Formula & Symmetry & Functional & Result \\
\hline
Ru$_2$CrSb & Fm$\bar{3}$m, no. 225 & DFT-r2SCAN & density 10.44 g/cm³; energy above competing phases 4 meV/atom; cohesive energy 4.76 eV/atom; states at Fermi level 0.77 per eV per atom \\
BaLa2Ni2O6 & I4/mmm & r2SCAN+U & density 6.59 g/cm³; energy above competing phases 42 meV/atom \\